{"compound": "Pd3AuSn", "space_group": "C2/c", "system": "(001) surface, 4.6 Å film", "method": "r²SCAN", "density of states N(E) averaged over approximately EF ± 0.2 eV [states/eV per atom]": 0.358}
{"compound": "Cs2Na2Tl2BiSb", "space_group": "Pm", "method": "PBEsol", "energy relative to the composition-weighted average of CsNaTlBi and CsNaTlSb in their R3m forms [meV per atom]": 0.396}
{"compound": "CoPdNi2", "space_group": "P4/mmm", "method": "PET-OMat-S (machine-learned potential)", "Voigt–Reuss–Hill shear modulus [GPa]": 83.02, "polycrystalline Young's modulus (Hill) [GPa]": 217.2, "single-crystal elastic constant C11 [GPa]": 333.6, "single-crystal elastic constant C12 [GPa]": 84.39, "single-crystal elastic constant C13 [GPa]": 152.4, "single-crystal elastic constant C33 [GPa]": 253.9}
{"compound": "GaGeSe", "space_group": "R-3m", "method": "PBEsol+D3(BJ)", "calculated Eg [eV]": 0.19}